Computed values

With DFT (PBEsol), we obtain for TiGe in P63/mmc (started as NiAs type) a volume per atom of 17.4 Å3/atom.
With GFN1-xTB (tight binding), we obtain for Si5CGe4 in R3m, no. 160 a volume per atom of 20.6 Å3/atom.